When an In atom (neighbours O at 2.10, 2.11, 2.28, 2.29 and 2.32 Å; H at 1.90 Å; nearest metal In at 3.00 Å; 1.9 Å from the defect) at an O vacancy holding one H (charge 0; as H on metal; the missing O was bonded to 2 In and 1 Zn; nearest metals In at 1.6 Å, Zn at 2.4 Å, In at 2.4 Å, Ga at 3.0 Å and In at 3.7 Å) in amorphous InGaZnO4 of low density (4.75 g/cm³) is calculated with HSE06 on r2SCAN geometries (remark: a learned potential made the glass; it may ionize in a larger cell; this form is never the stable one in HSE06), the integrated s spin density within the atom's PAW sphere is 0.027 electrons, the p-orbital spin population in the atom's PAW sphere is 0.020 electrons and the spin-up minus spin-down d occupation in the atom's PAW sphere is 0.007 electrons.